Simulation summary

1. rhombohedral InAl6P7 in R3m, No. 160: DFT (PBEsol) hole effective mass (harmonic mean over directions) 0.387 m0, GH 43.18 GPa, E_Hill 110.5 GPa, elastic stiffness c11 149.3 GPa, elastic stiffness c12 54.85 GPa
2. rhombohedral K2HfI6 in R-3, No. 148: r2SCAN+D3(BJ) hole effective mass (harmonic mean over directions) 0.601 m0
3. tetragonal Rb2ZnO2 in I4/mmm, No. 139: mBJ hole effective mass (harmonic mean over directions) 2.886 m0
4. NaMg2InSe4 in I-42m: DFT (PBEsol) hole effective mass (harmonic mean over directions) 0.696 m0, GH 10.58 GPa, E_Hill 29.09 GPa, elastic stiffness c11 52.49 GPa, elastic stiffness c12 33.75 GPa, elastic stiffness c13 35.52 GPa
5. tetragonal Zn2OS in I-42d, No. 122: r2SCAN meta-GGA hole effective mass (harmonic mean over directions) 0.549 m0
6. orthorhombic AgBiSF2 in Cmcm, No. 63: DFT-LDA hole effective mass (harmonic mean over directions) 1.394 m0
7. tetragonal Al2Te4Se in I4/m, No. 87: DFT (PBEsol) hole effective mass (harmonic mean over directions) 0.343 m0, GH 20.26 GPa, E_Hill 47.52 GPa, elastic stiffness c11 52.94 GPa, elastic stiffness c12 -0.76 GPa, elastic stiffness c13 11.37 GPa
8. tetragonal BaPbCl4 in P4/mmm, No. 123: DFT (PBEsol) hole effective mass (harmonic mean over directions) 1.398 m0, GH 12.31 GPa, E_Hill 33.34 GPa, elastic stiffness c11 54.83 GPa, elastic stiffness c12 34.13 GPa
9. tetragonal BiSeO in I4/mmm, No. 139: EV93 (remark: doubtful) hole effective mass (harmonic mean over directions) 0.669 m0
10. rhombohedral CsScSeTe in R3m, No. 160: r2SCAN+D3(BJ)-ATM+SOC hole effective mass (harmonic mean over directions) 0.331 m0
11. C3BrN in P21/m: vdW-DF3-opt1 (remark: doubtful: it relaxed to a cell whose proportions differ from the given one's by over 8%) hole effective mass (harmonic mean over directions) 1.275 m0
12. trigonal ScInAlN3 in P3m1, No. 156: WC (remark: doubtful) hole effective mass (harmonic mean over directions) 0.685 m0